Simulation summary

When NiPtGa6 in C2/m, no. 12 is calculated with DFT (r2SCAN), the elastic constant (C11) is 163 GPa, the elastic constant (C12) is 53.8 GPa, the elastic constant (C13) is 70.0 GPa, the elastic constant (C22) is 102 GPa, the elastic constant (C23) is 67.1 GPa and the elastic constant (C33) is 158 GPa.

When ZrNiZnIn in F-43m, no. 216 is calculated with DFT (r2SCAN), the elastic constant (C11) is 167 GPa, the elastic constant (C12) is 110 GPa and the elastic constant (C44) is 68.4 GPa.

We ran DFT (r2SCAN) on Sc6FeZn5 in Immm and found that its elastic constant (C44) is 67.4 GPa, its elastic constant (C55) is 28.9 GPa and its elastic constant (C66) is 68.2 GPa.

We ran DFT (r2SCAN) on K2ZnH4 in Pnma and found that its elastic constant (C11) is 34.4 GPa, its elastic constant (C12) is 11.0 GPa, its elastic constant (C13) is 12.3 GPa, its elastic constant (C22) is 37.0 GPa, its elastic constant (C23) is 8.9 GPa and its elastic constant (C33) is 35.3 GPa.

We ran DFT (r2SCAN) on Mn3Pd7 in C2/m, no. 12 and found that its elastic constant (C46) is 2.7 GPa.

We ran r2SCAN+U on Mg2MnSbO6 in P21/m, no. 11 and found that its elastic constant (C46) is 3.6 GPa.

When Ga8O5(BO4)(BO3)3 in Cm, no. 8 is calculated with DFT (r2SCAN), the elastic constant (C11) is 206 GPa, the elastic constant (C12) is 112 GPa, the elastic constant (C13) is 101 GPa, the elastic constant (C22) is 346 GPa, the elastic constant (C23) is 103 GPa and the elastic constant (C33) is 175 GPa.

When Hf2TiPd in P4/mmm, no. 123 is calculated with DFT (r2SCAN), the elastic constant (C11) is 166 GPa, the elastic constant (C12) is 102 GPa, the elastic constant (C13) is 106 GPa, the elastic constant (C33) is 187 GPa, the elastic constant (C44) is 55.2 GPa and the elastic constant (C66) is 60.9 GPa.

When C12H12CdN4O5S in P-1, no. 2 is calculated with r2SCAN+rVV10, the elastic constant (C45) is 0.6 GPa, the elastic constant (C46) is -1.7 GPa and the elastic constant (C56) is -0.7 GPa.

We ran DFT (r2SCAN) on Ca3CoC4 in C2/m and found that its elastic constant (C46) is 10.7 GPa.

When La3Pt4Ge2Si2 in Immm, no. 71 is calculated with DFT (r2SCAN), the elastic constant (C44) is 40.0 GPa, the elastic constant (C55) is 46.9 GPa and the elastic constant (C66) is 28.5 GPa.

We ran DFT (r2SCAN) on bcc radium and found that its elastic constant (C11) is 10.0 GPa, its elastic constant (C12) is 6.3 GPa and its elastic constant (C44) is 9.7 GPa.